{"compound": "amorphous InGaZnO_x (In/Ga/Zn molar ratio 2/3/1)", "system": "O atom (bonded to 2 In and 1 Ga at 1.95 to 2.04 Å), pristine, quenched model 4", "method": "DFT-r2SCAN", "remark": "such values missed their lab check; a learned potential made the glass", "oxygen-17 quadrupolar coupling C_Q [MHz]": 2.66, "ηQ": 0.34}
{"compound": "H interstitial near the amorphous SiO₂/monolayer MoS₂ interface", "system": "monolayer MoS₂, 0.4 Å from interface 2, O CN = 1 at q = +1, S CN = 1 at q = -1", "method": "HISS", "remark": "one site in one model; includes a wider rearrangement of the stack; the same calculation in HSE06 missed its lab check", "U_eff = E(q+1) + E(q−1) − 2E(q) at q = 0 [eV]": -0.14}
{"compound": "GaSb", "space_group": "F-43m, #216", "system": "interstitial Cu at the Ga core of the 30° Shockley partial, Burgers vector 1/6⟨112⟩, line along ⟨110⟩, glide plane (111), core structure: glide set, with its core atoms paired along the line, one defect per 17.3 Å of line", "method": "HSE06 on r2SCAN geometries", "remark": "the same calculation in r2SCAN missed its lab check in Si; includes the potential of a charged line, which depends on the cell; an electronic state is unsure", "dislocation binding energy of the defect with charge +1, positive if attractive [eV]": 0.46}
{"compound": "wurtzite ZnO", "space_group": "P63mc", "system": "Se on O's site, net spin 0 μB at charge +2 and 1 μB at charge +1", "method": "DD-r2SCAN", "remark": "one vibration describes it poorly; from an extrapolated curve; such barriers missed their lab check, and real ones can be far lower", "classical electron trapping barrier from configuration-coordinate potential energy curves, defect charge +2 before capture [eV]": 0.01, "nonradiative electron capture barrier in the Marcus approximation, charge state +2 before capture [eV]": 0.07, "hole capture barrier from Marcus theory (initial charge state +1) [eV]": 0.26}
{"compound": "a-InGaO (In:Ga = 1:2)", "system": "H atom (neighbours Ga at 1.53 Å (which has 3 O); nearest O at 2.35 and 2.37 Å) at an O vacancy holding two H (charge +2; as one H on metal and a hydroxyl; the missing O was bonded to 2 In and 1 Ga; nearest metals Ga at 1.9 Å, In at 2.3 Å, In at 2.4 Å, In at 3.4 Å and Ga at 3.5 Å)", "method": "LAK on r2SCAN geometries", "remark": "such values missed their lab check, which had only other elements; a learned potential made the glass; includes a lasting rearrangement of the glass", "²H C_Q [MHz]": 0.085, "ηQ": 0.07}
{"compound": "vacancy-compensated Ho-doped Pca2₁ HfO₂, Ho on 6.25% of cation sites and vacancies on 1.56% of O sites", "system": "unstressed, disorder represented by a single Hf₃₀Ho₂O₆₃ quasirandom cell", "method": "r2SCAN+rVV10", "volume/cation [Å³]": 33.48, "⟨δ_polar⟩ of the anions from fluorite sites [angstrom]": 0.273}
{"compound": "bare Ti(0001)", "system": "C atom (in C2H5O; bonded to 3 H and C) of reacted EtOH (split into C2H5O (on Ti) and H (on Ti)), coverage 0.84 per nm²", "method": "r2SCAN+rVV10", "remark": "other products may be lower", "d(C–H) [angstrom]": 1.09, "d(C–C) [angstrom]": 1.51, "height h above the top non-H atom of the adsorbate-free slab [angstrom]": 3.4}
{"compound": "MoH2Cp2* → MoH2(Cp)* + (Cp)* on Mo(321) precovered with 10.8 H per nm²", "system": "periodic surface cell of 1.67 square nanometres", "method": "harmonic transition-state theory on rev-vdW-DF2", "remark": "this method missed its lab check on clean surfaces' barriers; may be too fast, as any rise to the separated fragments isn't counted", "log10 of the unblocked reaction probability per gas-surface encounter at 300 °C (no blocking by the layer)": 0.0}